Calculated properties

SiC (P6₃mc, no. 186), Li_i at the 30° C-core Shockley partial in the basal plane, 4H polytype, Burgers vector 1/3⟨1-100⟩, line along ⟨11-20⟩, glide plane (0001), core structure: glide set, with its core atoms paired along the line, one defect per 12.3 Å of line / HSE06 on r²SCAN geometries (remark: the same calculation in r2SCAN missed its lab check in Si) / defect–dislocation binding energy at EF = EV + 0.46 eV, positive for attraction 0.50 eV / defect–dislocation binding energy at EF = EV + 2.39 eV, positive for attraction 1.91 eV
Si (Fd-3m, no. 227), W interstitial at the perfect 60° dislocation, Burgers vector 1/2⟨110⟩, line along ⟨110⟩, glide plane (111), core structure: glide set, with a 5/7 ring and its core atoms paired along the line, one defect per 15.4 Å of line / r²SCAN (remark: this method missed its lab check) / defect–dislocation interaction energy at defect charge q = +1, with attraction counted as positive 0.61 eV